Calculated properties

crystal; system; functional; maximum magnitude of the restoring force acting on the outgoing Si(NH₂) [eV/Å]; height gain of the Si(NH₂) at peak restoring force [Å]; polar angle of the Si(NH₂) flight direction upon escape from the surface [deg]; E_∥ of Si(NH₂) as it clears the surface [eV]; rotational and vibrational kinetic energy of Si(NH₂) on leaving the surface [eV]; kinetic energy of the substrate when the Si(NH₂) group clears the surface [eV]
β-Si3N4(10-10) with 4.5 NH2 and 4.5 NH per nm²; recoil ejection of Si(NH2) from the surface, kick along the outward normal to the group Si(NH2) as a whole, which has 3 Si-N bonds to the surface and whose Si lies 2.23 Å below the highest atom, 1.32 nm² cell at 0 K, one trajectory after a recoil of 18.95 eV; r²SCAN molecular dynamics; 9.75; 0.930; 20; 0.27; 0.33; 1.96